Simulation summary

rhombohedral BaV3O8 [R-3] was studied in PBEsol+DMFT, where its largest screened d-shell local moment in the paramagnetic phase equals 0.939 Bohr magnetons and its max. instantaneous d moment equals 1.531 Bohr magnetons.

Within SCAN, Fe incorporated on the Al sublattice (Fe_{Al}) (11-fold site) in δ-Al3Ni2 [P-3m1] (1-in-18 replacement) (remark: doubtful: it includes the strain energy of another functional's geometry) is found to have a substitutional energy of 1.71 eV.